First-principles data

A H atom occupying an As lattice site in zinc blende GaAs [F$\bar{4}$3m, no. 216] (defect charge +2, H relaxes away from the ideal site) was studied in PBEsol (partly with r2SCAN force constants) + T-matrix (remark: not checked against measurements; the defect's scattering is probably a little low; a charged defect's resonance can depend on the cell's size; rough, as an atom is too loosely held to be harmonic), where its lowest resonant phonon-scattering frequency (sharp or broad, from the scattering phase shifts) equals 1.3 THz.